DFT results

crystal, functional, remark, electron barrier from the lower sheet into the upper [eV]
1L-CH/1L-tungsten diselenide, r2SCAN+rVV10 with HSE06 band edges, -, 2.44
1L-PtSSe/1L-MoxW1−xSe2 (x = 0.75), r2SCAN+rVV10 with HSE06 band edges, -, -0.117
1L-antimonene/1L-tin disulfide, r2SCAN+rVV10 with HSE06 band edges, "unreliable, as it has next to no gap", 1.44
MoSSe on MoS2, r2SCAN+rVV10 with HSE06 band edges, -, 0.481
1L-calcium iodide/1L-MoSTe, r2SCAN+rVV10 with HSE06 band edges, -, 0.804
1L-tungsten ditelluride/1L-antimonene, r2SCAN+rVV10 with HSE06 band edges, -, -0.239
1L-mercuric iodide/1L-MoSi2N4, r2SCAN+rVV10 with HSE06 band edges, -, -0.330
1L-ZrSeS/1L-hafnium nitride chloride, r2SCAN+rVV10 with HSE06 band edges, -, -0.806
SnSb2Te4 on ZrS3, r2SCAN+rVV10 with HSE06 band edges, -, 0.0975
SiH on MoTeS, r2SCAN+rVV10 with HSE06 band edges, -, 2.11
1L-hafnium disulfide/1L-platinum diselenide, r2SCAN+rVV10 with HSE06 band edges, -, -0.718
1L-tin monoxide/1L-tungsten disulfide, r2SCAN+rVV10 with HSE06 band edges, -, 1.59
WS2 on HfSe2, r2SCAN+rVV10 with HSE06 band edges, -, 0.931
1L-tungsten sulfoselenide/1L-WTeS, r2SCAN+rVV10 with HSE06 band edges, -, 0.377
1L-molybdenum diselenide/1L-PtTeS, r2SCAN+rVV10 with HSE06 band edges, -, 1.26
1L-molybdenum disulfide/1L-cadmium iodide, r2SCAN+rVV10 with HSE06 band edges, -, -0.599